compound; space group; functional; remark; CBM effective mass [mₑ]
NaZnCl3; R-3; DFT-LDA; -; 0.36
KNaYScTe4; P2/m; TASK; doubtful; 0.81
MgZn3S2Te2; Pm; DFT (PBEsol); -; 0.13
KAg3TiSe4; P-43m; DFT (PBEsol); -; 0.43
GaScGe2O7; C2; DFT-LDA; -; 0.37
AgMgCuSe2; P2/c; HSE06 hybrid DFT; -; 0.29
CaGeTe2; R-3m; mTASK; -; 0.27
GaSiO3; P-31m; AM05; -; 0.40